First-principles data

At the MS-PBEl level, Al2C2Cr3Nb [P3m1] shows an enthalpy of formation of -0.12 eV/atom.

At the PBEsol level, As4Fe3La2Mn [P-4m2] (remark: not the ground state) shows an enthalpy of formation of -0.63 eV/atom.

According to HSE06, Mg2Y2Rh4SnSi3 [C2/m] (remark: doubtful: it includes the strain energy of another functional's geometry) has an enthalpy of formation of -0.95 eV/atom.

According to LDA, Ge2MoPdSi2 [R-3m] (remark: doubtful: it includes the strain energy of another functional's geometry) has an enthalpy of formation of -0.02 eV/atom.

At the r2SCAN level, Mg2HgZn2S5 [I-4m2] shows an enthalpy of formation of -1.08 eV/atom.

At the PET-OMat-S (machine-learned potential) level, Al2Cr3Ga2 [Cmmm] shows an enthalpy of formation of 0.08 eV/atom.

According to TM, CdF6Mo [P63/mmc] (remark: doubtful: it includes the strain energy of another functional's geometry) has an enthalpy of formation of -2.10 eV/atom.

At the r2SCAN+SOC level, Ag8Ga [I4/mmm] shows an enthalpy of formation of 0.01 eV/atom.

According to r2SCAN, Al2Ir3Rh3 [Pmmm] has an enthalpy of formation of -0.42 eV/atom.

According to PBEsol, Au2Ce2O2STe [Imma] has an enthalpy of formation of -1.79 eV/atom.

According to rSCAN, GePdPtSi [Pm] (remark: doubtful: it includes the strain energy of another functional's geometry) has an enthalpy of formation of -0.51 eV/atom.

At the r2SCAN level, LiZrRhPb [F-43m] shows an enthalpy of formation of -0.62 eV/atom.

At the PBEsol level, IrOs5 [Amm2] shows an enthalpy of formation of -0.01 eV/atom.

At the r2SCAN level, CoIr5Ta2 [Amm2] shows an enthalpy of formation of -0.62 eV/atom.

At the HSE06 level, MgPt2Sc3 [P4/mmm] (remark: doubtful: it includes the strain energy of another functional's geometry) shows an enthalpy of formation of -0.98 eV/atom.

At the PBEsol level, BaIrO4Rb2 [P-4m2] shows an enthalpy of formation of -1.56 eV/atom.